First-principles data

When the Ca-La-Ga compound Ca$_{5}$LaGa$_{6}$ (space group No. 65) is calculated with r2SCAN, the ΔH$_{f}$ is -0.5 eV atom⁻¹.

When the Pd-Au-In compound Pd$_{8}$AuIn$_{2}$ (space group No. 12) is calculated with r2SCAN, the ΔH$_{f}$ is -0.4 eV atom⁻¹.

We ran r²SCAN+rVV10 on Sr2Au2Bi3 (space group C2/m) and found that its ΔH$_{f}$ is -0.6 eV atom⁻¹.

We ran r²SCAN+rVV10 on Ba$_{5}$IrSb$_{2}$ (barium iridium antimonide) (space group No. 62) and found that its ΔH$_{f}$ is -0.9 eV atom⁻¹.

We ran r²SCAN+rVV10 on C$_{8}$H$_{16}$F$_{4}$O$_{2}$Te (space group No. 2) and found that its ΔH$_{f}$ is -0.6 eV atom⁻¹.

When Br$_{5}$Ca$_{4}$P (space group No. 12) is calculated with r²SCAN+rVV10, the ΔH$_{f}$ is -2.1 eV atom⁻¹.

When Y6NiTe2 (space group P-62m) is calculated with r²SCAN+rVV10, the ΔH$_{f}$ is -0.8 eV atom⁻¹.

We ran r²SCAN+rVV10 on RbYbInTe$_{3}$ (rubidium ytterbium indium telluride) (space group No. 63) and found that its ΔH$_{f}$ is -1.2 eV atom⁻¹.

We ran r2SCAN on BaVO3(IO3) (space group P1) and found that its ΔH$_{f}$ is -1.9 eV atom⁻¹.

When MgRh$_{2}$PdB (magnesium rhodium palladium boride) (space group No. 123) is calculated with r2SCAN, the ΔH$_{f}$ is -0.4 eV atom⁻¹.

When Cr3NiB3 (space group Cmcm) is calculated with r2SCAN, the ΔH$_{f}$ is -0.3 eV atom⁻¹.

When ScRu$_{2}$B$_{3}$ (scandium ruthenium boride) (space group No. 63) is calculated with r2SCAN, the ΔH$_{f}$ is -0.7 eV atom⁻¹.

When Hf$_{2}$S$_{3}$Se (space group No. 164) is calculated with r²SCAN+rVV10, the ΔH$_{f}$ is -1.7 eV atom⁻¹.

When YMn2GaC (space group Cmcm) is calculated with r2SCAN, the ΔH$_{f}$ is -0.3 eV atom⁻¹.

When B$_{2}$GeV$_{5}$ (space group No. 140) is calculated with r2SCAN, the ΔH$_{f}$ is -0.7 eV atom⁻¹.

We ran r²SCAN+U on NiO$_{10}$Ta$_{2}$Te$_{2}$ (space group No. 2) and found that its ΔH$_{f}$ is -2.1 eV atom⁻¹.